First-principles data

[HISS] Ti₃GeN (#63), neutral Ge_Ti (15-fold site), calculated in a cell of 30 atoms: near-Fermi-level density of states (DOS, window half-width ≈ 0.4 eV) = 0.392 states/eV per atom
[BEEF-vdW] gadolinium niobate (#13): highest spin moment of any atom = 6.759 μB
[HSE06] copper aluminum diselenide (#84): calculated maximum bandgap in the neighbourhood of the Fermi energy = 3.773 eV, calculated gap between the highest occupied and lowest unoccupied levels = 3.773 eV; vs experimental value: CuAlSe2 (I-42d): band gap 2.67 eV (direct)
[HSE06] Sc₄GaAl₂N₇ (#8), neutral V_N (site 3 of 7), vs. pure elements, 28 atoms/cell (remark: doubtful: it includes the strain energy of another functional's geometry): energy of formation = 3.4 eV
[r2SCAN] TaPd₂ (#71): near-Fermi-level density of states (DOS, window half-width ≈ 0.2 eV) = 0.557 states/eV per atom, average band velocity magnitude at EF = 5.361 10⁵ m/s
[HSE06] Ta₄In (#87): near-Fermi-level density of states (DOS, window half-width ≈ 0.2 eV) = 0.358 states/eV per atom
[LDA] beta-RbCrCl3 (C2/m), (110) surface, 12.0 Å film (remark: not the ground state): magnetic moment per atom = 0.8 μ_B/atom
[PBEsol+DMFT] Fe2B (I4/mcm), Mg substituting for Fe, 1 in 16: long-time d-shell moment in the paramagnet (maximum over sites) = 0.968 μB, maximum instantaneous local moment of a d shell = 1.968 μB